Calculations on BaH₂SeI₂ [Pnma, No. 62] with r2SCAN yield a volume of 30 Å³ per atom.

Calculations on SrIn₃ [Pm3̄m, No. 221] with r2SCAN yield a share of sunlight that a flat surface absorbs of 17 %, a plasmonic quality −ε1/ε2 at 532 nm of 2.07, a reflectance at 532 nm of 82 %, a transmittance of daylight through a film 10 nm thick of 26 % and a contrast of the reflectance between polarisations at 532 nm of 0 points.